First-principles data

With r2SCAN meta-GGA, we obtain for ilmenite-type CuVO3 (R-3) a 15 component of the elastic stiffness tensor in Voigt notation of -10.0 GPa.
With r2SCAN meta-GGA, we obtain for SrLaGa3 (Cmcm) a 44 component of the elastic stiffness tensor in Voigt notation of 39.0 GPa, a 55 component of the elastic stiffness tensor in Voigt notation of 43.8 GPa and a 66 component of the elastic stiffness tensor in Voigt notation of 34.0 GPa.
Calculations on BaP2O6 (P212121) with r2SCAN meta-GGA yield a 44 component of the elastic stiffness tensor in Voigt notation of 15.4 GPa, a 55 component of the elastic stiffness tensor in Voigt notation of 29.8 GPa and a 66 component of the elastic stiffness tensor in Voigt notation of 26.7 GPa.
With r2SCAN+U, we obtain for Zn3Fe2Al4O12 (C2/m) a 44 component of the elastic stiffness tensor in Voigt notation of 118 GPa, a 55 component of the elastic stiffness tensor in Voigt notation of 100 GPa, a 66 component of the elastic stiffness tensor in Voigt notation of 76.3 GPa, a 15 component of the elastic stiffness tensor in Voigt notation of -10.3 GPa, a 25 component of the elastic stiffness tensor in Voigt notation of -20.4 GPa and a 35 component of the elastic stiffness tensor in Voigt notation of 39.9 GPa.
Calculations on ZrTiAsP (P63mc) with r2SCAN meta-GGA yield a 11 component of the elastic stiffness tensor in Voigt notation of 217 GPa, a 12 component of the elastic stiffness tensor in Voigt notation of 82.7 GPa, a 13 component of the elastic stiffness tensor in Voigt notation of 93.9 GPa, a 33 component of the elastic stiffness tensor in Voigt notation of 244 GPa and a 44 component of the elastic stiffness tensor in Voigt notation of 126 GPa.
With r2SCAN meta-GGA, we obtain for Hf5Si3 (P63/mcm) a 11 component of the elastic stiffness tensor in Voigt notation of 293 GPa, a 12 component of the elastic stiffness tensor in Voigt notation of 110 GPa, a 13 component of the elastic stiffness tensor in Voigt notation of 60.6 GPa, a 33 component of the elastic stiffness tensor in Voigt notation of 284 GPa and a 44 component of the elastic stiffness tensor in Voigt notation of 87.6 GPa.
Calculations on K9Sm3Si12O32F2 (P-1) with r2SCAN meta-GGA yield a 24 component of the elastic stiffness tensor in Voigt notation of 11.5 GPa, a 25 component of the elastic stiffness tensor in Voigt notation of 1.6 GPa, a 26 component of the elastic stiffness tensor in Voigt notation of -6.5 GPa, a 34 component of the elastic stiffness tensor in Voigt notation of 8.9 GPa, a 35 component of the elastic stiffness tensor in Voigt notation of -8.1 GPa and a 36 component of the elastic stiffness tensor in Voigt notation of 1.9 GPa.
Calculations on Bi3Te2Se2 (C2/m) with r2SCAN+rVV10 yield a 46 component of the elastic stiffness tensor in Voigt notation of -0.4 GPa.
Calculations on NiIr4 (I4/m) with r2SCAN meta-GGA yield a 11 component of the elastic stiffness tensor in Voigt notation of 551 GPa, a 12 component of the elastic stiffness tensor in Voigt notation of 228 GPa, a 13 component of the elastic stiffness tensor in Voigt notation of 242 GPa, a 33 component of the elastic stiffness tensor in Voigt notation of 516 GPa, a 44 component of the elastic stiffness tensor in Voigt notation of 221 GPa and a 66 component of the elastic stiffness tensor in Voigt notation of 212 GPa.
With r2SCAN+rVV10, we obtain for ZrTi4Te8 (R-3m) a 11 component of the elastic stiffness tensor in Voigt notation of 96.1 GPa, a 12 component of the elastic stiffness tensor in Voigt notation of 22.5 GPa, a 13 component of the elastic stiffness tensor in Voigt notation of 30.4 GPa, a 33 component of the elastic stiffness tensor in Voigt notation of 78.7 GPa, a 44 component of the elastic stiffness tensor in Voigt notation of 36.9 GPa and a 14 component of the elastic stiffness tensor in Voigt notation of -11.2 GPa.
With r2SCAN meta-GGA, we obtain for MgInAlF6 (P312) a 11 component of the elastic stiffness tensor in Voigt notation of 90.8 GPa, a 12 component of the elastic stiffness tensor in Voigt notation of 43.9 GPa, a 13 component of the elastic stiffness tensor in Voigt notation of 25.3 GPa, a 33 component of the elastic stiffness tensor in Voigt notation of 52.4 GPa, a 44 component of the elastic stiffness tensor in Voigt notation of 10.4 GPa and a 15 component of the elastic stiffness tensor in Voigt notation of 3.6 GPa.
Calculations on ScGaGe (Cmmm) with r2SCAN meta-GGA yield a 44 component of the elastic stiffness tensor in Voigt notation of 27.0 GPa, a 55 component of the elastic stiffness tensor in Voigt notation of 65.9 GPa and a 66 component of the elastic stiffness tensor in Voigt notation of 49.1 GPa.
With r2SCAN+rVV10, we obtain for K3GaTe3 (P21/c) a 11 component of the elastic stiffness tensor in Voigt notation of 27.9 GPa, a 12 component of the elastic stiffness tensor in Voigt notation of 6.3 GPa, a 13 component of the elastic stiffness tensor in Voigt notation of 15.7 GPa, a 22 component of the elastic stiffness tensor in Voigt notation of 19.2 GPa, a 23 component of the elastic stiffness tensor in Voigt notation of 10.7 GPa and a 33 component of the elastic stiffness tensor in Voigt notation of 30.7 GPa.
Calculations on Ti3Ga7 (C2/m) with r2SCAN meta-GGA yield a 11 component of the elastic stiffness tensor in Voigt notation of 175 GPa, a 12 component of the elastic stiffness tensor in Voigt notation of 62.5 GPa, a 13 component of the elastic stiffness tensor in Voigt notation of 79.8 GPa, a 22 component of the elastic stiffness tensor in Voigt notation of 209 GPa, a 23 component of the elastic stiffness tensor in Voigt notation of 76.8 GPa and a 33 component of the elastic stiffness tensor in Voigt notation of 205 GPa.
Calculations on PdAl3 (P21/m) with r2SCAN meta-GGA yield a 44 component of the elastic stiffness tensor in Voigt notation of 73.6 GPa, a 55 component of the elastic stiffness tensor in Voigt notation of 11.2 GPa, a 66 component of the elastic stiffness tensor in Voigt notation of 69.9 GPa, a 15 component of the elastic stiffness tensor in Voigt notation of 1.0 GPa, a 25 component of the elastic stiffness tensor in Voigt notation of -1.8 GPa and a 35 component of the elastic stiffness tensor in Voigt notation of -3.2 GPa.
With r2SCAN meta-GGA, we obtain for MgMnCu4Ga2 (P4/mmm) a 11 component of the elastic stiffness tensor in Voigt notation of 207 GPa, a 12 component of the elastic stiffness tensor in Voigt notation of 30.0 GPa, a 13 component of the elastic stiffness tensor in Voigt notation of 102 GPa, a 33 component of the elastic stiffness tensor in Voigt notation of 140 GPa, a 44 component of the elastic stiffness tensor in Voigt notation of 81.1 GPa and a 66 component of the elastic stiffness tensor in Voigt notation of 9.3 GPa.
Calculations on Bi3GaSe6 (Cmc21) with r2SCAN+rVV10 yield a 11 component of the elastic stiffness tensor in Voigt notation of 89.0 GPa, a 12 component of the elastic stiffness tensor in Voigt notation of 28.9 GPa, a 13 component of the elastic stiffness tensor in Voigt notation of 46.0 GPa, a 22 component of the elastic stiffness tensor in Voigt notation of 73.0 GPa, a 23 component of the elastic stiffness tensor in Voigt notation of 36.7 GPa and a 33 component of the elastic stiffness tensor in Voigt notation of 76.2 GPa.
Calculations on NbVO4 (P21/c) with r2SCAN+U yield a 46 component of the elastic stiffness tensor in Voigt notation of -55.1 GPa.
With r2SCAN meta-GGA, we obtain for Ag3NbO4 (C2/c) a 46 component of the elastic stiffness tensor in Voigt notation of 4.4 GPa.
With r2SCAN meta-GGA, we obtain for Gd4Al4O11 (Pm) a 11 component of the elastic stiffness tensor in Voigt notation of 384 GPa, a 12 component of the elastic stiffness tensor in Voigt notation of 133 GPa, a 13 component of the elastic stiffness tensor in Voigt notation of 110 GPa, a 22 component of the elastic stiffness tensor in Voigt notation of 283 GPa, a 23 component of the elastic stiffness tensor in Voigt notation of 103 GPa and a 33 component of the elastic stiffness tensor in Voigt notation of 300 GPa.
Calculations on BaCaLa2Co (P4/mmm) with r2SCAN meta-GGA yield a 11 component of the elastic stiffness tensor in Voigt notation of 31.8 GPa, a 12 component of the elastic stiffness tensor in Voigt notation of 7.6 GPa, a 13 component of the elastic stiffness tensor in Voigt notation of 17.1 GPa, a 33 component of the elastic stiffness tensor in Voigt notation of 47.9 GPa, a 44 component of the elastic stiffness tensor in Voigt notation of 14.0 GPa and a 66 component of the elastic stiffness tensor in Voigt notation of 19.4 GPa.
With r2SCAN meta-GGA, we obtain for MgZr3Mn2 (P4/mmm) a 11 component of the elastic stiffness tensor in Voigt notation of 141 GPa, a 12 component of the elastic stiffness tensor in Voigt notation of 24.5 GPa, a 13 component of the elastic stiffness tensor in Voigt notation of 55.1 GPa, a 33 component of the elastic stiffness tensor in Voigt notation of 111 GPa, a 44 component of the elastic stiffness tensor in Voigt notation of 60.5 GPa and a 66 component of the elastic stiffness tensor in Voigt notation of 23.9 GPa.
With r2SCAN+U, we obtain for NiWO(PO4)2 (Pnma) a 44 component of the elastic stiffness tensor in Voigt notation of 30.4 GPa, a 55 component of the elastic stiffness tensor in Voigt notation of 11.0 GPa and a 66 component of the elastic stiffness tensor in Voigt notation of 39.6 GPa.
With r2SCAN meta-GGA, we obtain for ZnTiAs2O6 (Cm) a 11 component of the elastic stiffness tensor in Voigt notation of 180 GPa, a 12 component of the elastic stiffness tensor in Voigt notation of 106 GPa, a 13 component of the elastic stiffness tensor in Voigt notation of 29.8 GPa, a 22 component of the elastic stiffness tensor in Voigt notation of 193 GPa, a 23 component of the elastic stiffness tensor in Voigt notation of 37.0 GPa and a 33 component of the elastic stiffness tensor in Voigt notation of 86.1 GPa.
With r2SCAN meta-GGA, we obtain for Ti6GaC (R-3) a 11 component of the elastic stiffness tensor in Voigt notation of 213 GPa, a 12 component of the elastic stiffness tensor in Voigt notation of 80.9 GPa, a 13 component of the elastic stiffness tensor in Voigt notation of 80.1 GPa, a 33 component of the elastic stiffness tensor in Voigt notation of 249 GPa, a 44 component of the elastic stiffness tensor in Voigt notation of 57.0 GPa and a 14 component of the elastic stiffness tensor in Voigt notation of 11.4 GPa.
With r2SCAN meta-GGA, we obtain for ScZr2In3 (Cmmm) a 11 component of the elastic stiffness tensor in Voigt notation of 140 GPa, a 12 component of the elastic stiffness tensor in Voigt notation of 59.6 GPa, a 13 component of the elastic stiffness tensor in Voigt notation of 67.3 GPa, a 22 component of the elastic stiffness tensor in Voigt notation of 141 GPa, a 23 component of the elastic stiffness tensor in Voigt notation of 65.8 GPa and a 33 component of the elastic stiffness tensor in Voigt notation of 137 GPa.
With r2SCAN meta-GGA, we obtain for V5WMo6 (Immm) a 11 component of the elastic stiffness tensor in Voigt notation of 355 GPa, a 12 component of the elastic stiffness tensor in Voigt notation of 160 GPa, a 13 component of the elastic stiffness tensor in Voigt notation of 229 GPa, a 22 component of the elastic stiffness tensor in Voigt notation of 430 GPa, a 23 component of the elastic stiffness tensor in Voigt notation of 160 GPa and a 33 component of the elastic stiffness tensor in Voigt notation of 355 GPa.
Calculations on GeSi2As3 (C2/m) with r2SCAN+rVV10 yield a 44 component of the elastic stiffness tensor in Voigt notation of 26.6 GPa, a 55 component of the elastic stiffness tensor in Voigt notation of 20.4 GPa, a 66 component of the elastic stiffness tensor in Voigt notation of 28.1 GPa, a 15 component of the elastic stiffness tensor in Voigt notation of 13.4 GPa, a 25 component of the elastic stiffness tensor in Voigt notation of 7.8 GPa and a 35 component of the elastic stiffness tensor in Voigt notation of 22.2 GPa.
Calculations on NiV2O6 (C2/m) with r2SCAN+U yield a 44 component of the elastic stiffness tensor in Voigt notation of 59.9 GPa, a 55 component of the elastic stiffness tensor in Voigt notation of 56.4 GPa, a 66 component of the elastic stiffness tensor in Voigt notation of 56.9 GPa, a 15 component of the elastic stiffness tensor in Voigt notation of -14.4 GPa, a 25 component of the elastic stiffness tensor in Voigt notation of -47.4 GPa and a 35 component of the elastic stiffness tensor in Voigt notation of -50.0 GPa.
With r2SCAN meta-GGA, we obtain for Sc3Ru2Zn (P4/mmm) a 11 component of the elastic stiffness tensor in Voigt notation of 211 GPa, a 12 component of the elastic stiffness tensor in Voigt notation of 79.2 GPa, a 13 component of the elastic stiffness tensor in Voigt notation of 79.5 GPa, a 33 component of the elastic stiffness tensor in Voigt notation of 156 GPa, a 44 component of the elastic stiffness tensor in Voigt notation of 49.5 GPa and a 66 component of the elastic stiffness tensor in Voigt notation of 50.9 GPa.
With r2SCAN meta-GGA, we obtain for V2Cu3Ga8 (I-43d) a 11 component of the elastic stiffness tensor in Voigt notation of 174 GPa, a 12 component of the elastic stiffness tensor in Voigt notation of 78.7 GPa and a 44 component of the elastic stiffness tensor in Voigt notation of 81.9 GPa.
With r2SCAN meta-GGA, we obtain for KPu2F8 (C2/m) a 46 component of the elastic stiffness tensor in Voigt notation of -1.9 GPa.